Sc6InS4 (P21/m), neutral In-on-S antisite (site 2 of 2), 44-atom cell, from the pure elements | DFT-HSE06 (remark: doubtful: it includes the strain energy of another functional's geometry) | formation energy 4.33 eV